{"compound": "RbLiHg2F8", "space_group": "P-1", "method": "r²SCAN", "Rb 4p PDOS per atom integrated over occupied states": 6.0, "mean energy of the filled rubidium 4p states measured from the valence band edge [eV]": -7.76, "Hg 5d PDOS per atom integrated over occupied states": 9.5, "mean energy of the filled mercury 5d states measured from the valence band edge [eV]": -5.12, "F 2p PDOS per atom integrated over occupied states": 5.6, "mean energy of the filled fluorine 2p states measured from the valence band edge [eV]": -2.33}
{"compound": "Ba3SrMg2Te2O12", "space_group": "R3m", "method": "r²SCAN", "O 2p PDOS per atom integrated over occupied states": 5.3, "mean energy of the filled oxygen 2p states measured from the valence band edge [eV]": -1.99}
{"compound": "Sr3AsI3", "space_group": "P21/m", "method": "r²SCAN+rVV10", "As 4s PDOS per atom integrated over occupied states": 1.8, "mean energy of the filled arsenic 4s states measured from the valence band edge [eV]": -8.63, "As 4p PDOS per atom integrated over occupied states": 5.0, "mean energy of the filled arsenic 4p states measured from the valence band edge [eV]": -0.50, "I 5p PDOS per atom integrated over occupied states": 5.7, "mean energy of the filled iodine 5p states measured from the valence band edge [eV]": -2.93}
{"compound": "SnP4O12", "space_group": "C2/c", "method": "r²SCAN", "Sn 5s PDOS per atom integrated over occupied states": 0.6, "mean energy of the filled tin 5s states measured from the valence band edge [eV]": -9.04, "Sn 5p PDOS per atom integrated over occupied states": 0.9, "mean energy of the filled tin 5p states measured from the valence band edge [eV]": -6.44, "P 3p PDOS per atom integrated over occupied states": 1.2, "mean energy of the filled phosphorus 3p states measured from the valence band edge [eV]": -6.33}
{"compound": "KMn2Cr3Te8", "space_group": "C2/m", "method": "r²SCAN+rVV10", "K 3p PDOS per atom integrated over occupied states": 6.0, "EF-referenced center of mass of the occupied K 3p partial DOS [eV]": -14.76, "Mn 3d PDOS per atom integrated over occupied states": 5.4, "EF-referenced center of mass of the occupied Mn 3d partial DOS [eV]": -3.39, "Cr 3d PDOS per atom integrated over occupied states": 4.9, "EF-referenced center of mass of the occupied Cr 3d partial DOS [eV]": -2.12}
{"compound": "Sc2Ru5GeSi2", "space_group": "P4/mbm", "method": "r²SCAN", "Sc 3d PDOS per atom integrated over occupied states": 1.7, "EF-referenced center of mass of the occupied Sc 3d partial DOS [eV]": -2.16, "Ru 4d PDOS per atom integrated over occupied states": 7.6, "EF-referenced center of mass of the occupied Ru 4d partial DOS [eV]": -2.43, "Ge 4s PDOS per atom integrated over occupied states": 1.3, "EF-referenced center of mass of the occupied Ge 4s partial DOS [eV]": -9.47}
{"compound": "Fr3CoO3", "space_group": "P21/m", "method": "r²SCAN+U+rVV10", "Co 3d PDOS per atom integrated over occupied states": 6.9, "mean energy of the filled cobalt 3d states measured from the valence band edge [eV]": -4.30, "O 2p PDOS per atom integrated over occupied states": 5.2, "mean energy of the filled oxygen 2p states measured from the valence band edge [eV]": -1.89}
{"compound": "CsRb2Sb2Cl9", "space_group": "P-3m1", "method": "r²SCAN+rVV10", "Sb 5p PDOS per atom integrated over occupied states": 2.0, "Cl 3p PDOS per atom integrated over occupied states": 5.5, "mean energy of the filled chlorine 3p states measured from the valence band edge [eV]": -3.12}
{"compound": "Ta3Mo2Cr", "space_group": "Cmmm", "method": "r²SCAN", "Ta 5d PDOS per atom integrated over occupied states": 3.9, "EF-referenced center of mass of the occupied Ta 5d partial DOS [eV]": -2.18, "Mo 4d PDOS per atom integrated over occupied states": 5.4, "EF-referenced center of mass of the occupied Mo 4d partial DOS [eV]": -2.09, "Cr 3d PDOS per atom integrated over occupied states": 5.1, "EF-referenced center of mass of the occupied Cr 3d partial DOS [eV]": -1.72}
{"compound": "C8H10N4O4", "space_group": "P-1", "method": "r²SCAN+rVV10", "C 2p PDOS per atom integrated over occupied states": 2.5, "mean energy of the filled carbon 2p states measured from the valence band edge [eV]": -5.14, "H 1s PDOS per atom integrated over occupied states": 0.6, "mean energy of the filled hydrogen 1s states measured from the valence band edge [eV]": -5.80, "O 2p PDOS per atom integrated over occupied states": 4.7, "mean energy of the filled oxygen 2p states measured from the valence band edge [eV]": -3.32}
{"compound": "Mg4Pt2InAl", "space_group": "P-6m2", "method": "r²SCAN", "Pt 5d PDOS per atom integrated over occupied states": 9.2, "EF-referenced center of mass of the occupied Pt 5d partial DOS [eV]": -3.62, "In 5s PDOS per atom integrated over occupied states": 1.4, "EF-referenced center of mass of the occupied In 5s partial DOS [eV]": -6.07, "In 5p PDOS per atom integrated over occupied states": 3.0, "EF-referenced center of mass of the occupied In 5p partial DOS [eV]": -3.00}
{"compound": "Ba2Zn3Ga", "space_group": "Cm", "method": "r²SCAN", "Ga 4p PDOS per atom integrated over occupied states": 3.5, "EF-referenced center of mass of the occupied Ga 4p partial DOS [eV]": -1.67}
{"compound": "CaRu2Al2B", "space_group": "P4/mmm", "method": "r²SCAN", "Ru 4d PDOS per atom integrated over occupied states": 7.5, "EF-referenced center of mass of the occupied Ru 4d partial DOS [eV]": -2.68, "Al 3p PDOS per atom integrated over occupied states": 2.2, "EF-referenced center of mass of the occupied Al 3p partial DOS [eV]": -2.87, "B 2p PDOS per atom integrated over occupied states": 2.4, "EF-referenced center of mass of the occupied B 2p partial DOS [eV]": -3.68}
{"compound": "barium indium niobate", "space_group": "P4/mmm", "method": "r²SCAN", "Nb 4d PDOS per atom integrated over occupied states": 2.6, "mean energy of the filled niobium 4d states measured from the valence band edge [eV]": -4.81, "O 2p PDOS per atom integrated over occupied states": 5.1, "mean energy of the filled oxygen 2p states measured from the valence band edge [eV]": -2.95}
{"compound": "HfVSn4", "space_group": "I4/mcm", "method": "r²SCAN", "Hf 5d PDOS per atom integrated over occupied states": 3.1, "EF-referenced center of mass of the occupied Hf 5d partial DOS [eV]": -2.26, "V 3d PDOS per atom integrated over occupied states": 4.0, "EF-referenced center of mass of the occupied V 3d partial DOS [eV]": -1.39, "Sn 5s PDOS per atom integrated over occupied states": 1.5, "EF-referenced center of mass of the occupied Sn 5s partial DOS [eV]": -7.19}
{"compound": "EuGe3", "space_group": "P63/mmc", "method": "r²SCAN", "Ge 4p PDOS per atom integrated over occupied states": 2.5, "EF-referenced center of mass of the occupied Ge 4p partial DOS [eV]": -3.45}
{"compound": "Sr4Fe3IrSi4", "space_group": "Pm", "method": "r²SCAN+rVV10", "Fe 3d PDOS per atom integrated over occupied states": 6.8, "EF-referenced center of mass of the occupied Fe 3d partial DOS [eV]": -2.63, "Ir 5d PDOS per atom integrated over occupied states": 8.2, "EF-referenced center of mass of the occupied Ir 5d partial DOS [eV]": -3.55, "Si 3p PDOS per atom integrated over occupied states": 3.5, "EF-referenced center of mass of the occupied Si 3p partial DOS [eV]": -2.85}
{"compound": "Cs3LaPu2S6", "space_group": "C2/m", "method": "r²SCAN+rVV10", "Cs 5p PDOS per atom integrated over occupied states": 5.9, "mean energy of the filled cesium 5p states measured from the valence band edge [eV]": -9.26, "La 5d PDOS per atom integrated over occupied states": 1.7, "La 4f PDOS per atom integrated over occupied states": 0.2, "mean energy of the filled lanthanum 4f states measured from the valence band edge [eV]": -2.15, "Pu 6d PDOS per atom integrated over occupied states": 2.0}
{"compound": "Y2RhCu3", "space_group": "Fmmm", "method": "r²SCAN", "Y 4d PDOS per atom integrated over occupied states": 2.1, "EF-referenced center of mass of the occupied Y 4d partial DOS [eV]": -2.53, "Rh 4d PDOS per atom integrated over occupied states": 8.6, "EF-referenced center of mass of the occupied Rh 4d partial DOS [eV]": -2.28, "Cu 3d PDOS per atom integrated over occupied states": 9.7, "EF-referenced center of mass of the occupied Cu 3d partial DOS [eV]": -3.25}
{"compound": "Nb9WO25", "space_group": "C2", "method": "r²SCAN+U", "Nb 4d PDOS per atom integrated over occupied states": 2.5, "EF-referenced center of mass of the occupied Nb 4d partial DOS [eV]": -6.29, "W 5d PDOS per atom integrated over occupied states": 3.1, "EF-referenced center of mass of the occupied W 5d partial DOS [eV]": -6.77, "O 2p PDOS per atom integrated over occupied states": 4.8, "EF-referenced center of mass of the occupied O 2p partial DOS [eV]": -5.13}
{"compound": "La2Th", "space_group": "I4/mmm", "method": "r²SCAN", "Th 5f PDOS per atom integrated over occupied states": 0.4, "EF-referenced center of mass of the occupied Th 5f partial DOS [eV]": -0.69}
{"compound": "Au3GaAl", "space_group": "Pmmn", "method": "r²SCAN", "Al 3p PDOS per atom integrated over occupied states": 2.2, "EF-referenced center of mass of the occupied Al 3p partial DOS [eV]": -4.28}
{"compound": "TlNdSe2", "space_group": "R-3m", "method": "r²SCAN+rVV10", "Tl 6s PDOS per atom integrated over occupied states": 1.9, "mean energy of the filled thallium 6s states measured from the valence band edge [eV]": -4.82, "Tl 6p PDOS per atom integrated over occupied states": 0.9, "Nd 5d PDOS per atom integrated over occupied states": 1.8, "Se 4p PDOS per atom integrated over occupied states": 4.6, "mean energy of the filled selenium 4p states measured from the valence band edge [eV]": -2.48}
{"compound": "SrCaAuSb", "space_group": "F-43m", "method": "r²SCAN+rVV10", "Au 5d PDOS per atom integrated over occupied states": 9.9, "mean energy of the filled gold 5d states measured from the valence band edge [eV]": -4.18, "Sb 5s PDOS per atom integrated over occupied states": 1.8, "mean energy of the filled antimony 5s states measured from the valence band edge [eV]": -9.10, "Sb 5p PDOS per atom integrated over occupied states": 4.7, "mean energy of the filled antimony 5p states measured from the valence band edge [eV]": -2.08}
{"compound": "Fr2RbLuF6", "space_group": "Fm-3m", "method": "r²SCAN", "Rb 4p PDOS per atom integrated over occupied states": 6.0, "mean energy of the filled rubidium 4p states measured from the valence band edge [eV]": -7.60, "Lu 5d PDOS per atom integrated over occupied states": 1.1, "mean energy of the filled lutetium 5d states measured from the valence band edge [eV]": -2.51, "Lu 4f PDOS per atom integrated over occupied states": 14, "mean energy of the filled lutetium 4f states measured from the valence band edge [eV]": -0.26}
{"compound": "BaAg2GeTeSe3", "space_group": "P1", "method": "r²SCAN+rVV10", "Ag 4d PDOS per atom integrated over occupied states": 9.8, "mean energy of the filled silver 4d states measured from the valence band edge [eV]": -4.50, "Ba 5p PDOS per atom integrated over occupied states": 6.0, "mean energy of the filled barium 5p states measured from the valence band edge [eV]": -13.93, "Ge 4s PDOS per atom integrated over occupied states": 1.3, "mean energy of the filled germanium 4s states measured from the valence band edge [eV]": -10.61}
{"compound": "Ra3SrBi2O9", "space_group": "P-3m1", "method": "r²SCAN", "Bi 6s PDOS per atom integrated over occupied states": 1.0, "mean energy of the filled bismuth 6s states measured from the valence band edge [eV]": -8.23, "Bi 6p PDOS per atom integrated over occupied states": 1.1, "mean energy of the filled bismuth 6p states measured from the valence band edge [eV]": -3.42, "O 2p PDOS per atom integrated over occupied states": 5.2, "mean energy of the filled oxygen 2p states measured from the valence band edge [eV]": -1.30}
{"compound": "Ni5Pd", "space_group": "Pmmn", "method": "r²SCAN", "Ni 3d PDOS per atom integrated over occupied states": 8.8, "EF-referenced center of mass of the occupied Ni 3d partial DOS [eV]": -2.28, "Pd 4d PDOS per atom integrated over occupied states": 9.3, "EF-referenced center of mass of the occupied Pd 4d partial DOS [eV]": -3.80}
{"compound": "Rb3YNp2S6", "space_group": "C2/m", "method": "r²SCAN+rVV10", "Rb 4p PDOS per atom integrated over occupied states": 6.0, "mean energy of the filled rubidium 4p states measured from the valence band edge [eV]": -11.94, "Y 4d PDOS per atom integrated over occupied states": 1.7, "Np 6d PDOS per atom integrated over occupied states": 1.9, "Np 5f PDOS per atom integrated over occupied states": 4.2, "mean energy of the filled neptunium 5f states measured from the valence band edge [eV]": -0.70}
{"compound": "KAg5S3", "space_group": "P-62c", "method": "r²SCAN", "K 3p PDOS per atom integrated over occupied states": 6.0, "mean energy of the filled potassium 3p states measured from the valence band edge [eV]": -13.67, "Ag 4d PDOS per atom integrated over occupied states": 9.8, "mean energy of the filled silver 4d states measured from the valence band edge [eV]": -3.86, "S 3p PDOS per atom integrated over occupied states": 5.0, "mean energy of the filled sulfur 3p states measured from the valence band edge [eV]": -2.84}
{"compound": "Th3CmO8", "space_group": "R-3m", "method": "r²SCAN", "Cm 5f electron count per atom (filled states)": 6.8, "centroid of the occupied Cm 5f PDOS (EF = 0) [eV]": -1.82, "O 2p PDOS per atom integrated over occupied states": 4.7, "EF-referenced center of mass of the occupied O 2p partial DOS [eV]": -2.26}
{"compound": "CdHfSiO5", "space_group": "C2/c", "method": "r²SCAN", "Cd 4d PDOS per atom integrated over occupied states": 9.9, "mean energy of the filled cadmium 4d states measured from the valence band edge [eV]": -6.35, "Hf 5d PDOS per atom integrated over occupied states": 1.7, "mean energy of the filled hafnium 5d states measured from the valence band edge [eV]": -3.16, "Si 3p PDOS per atom integrated over occupied states": 0.9, "mean energy of the filled silicon 3p states measured from the valence band edge [eV]": -3.86}